Within r2SCAN-D4//ωB97X-D3(BJ), the gas-phase dissociation CoCp(py) → CoCp + pyridine (py: pyridine) (remark: not checked against measurements) is found to have a bond strength (BDE, 0 K) of 1.82 eV. the gas-phase dissociation Te(NEt2)(OH) → Te(OH) + NEt2 was studied in PBE0-D3(BJ)//ωB97X-D3(BJ) (remark: not checked against measurements), where its bond strength (BDE, 0 K) equals 1.89 eV.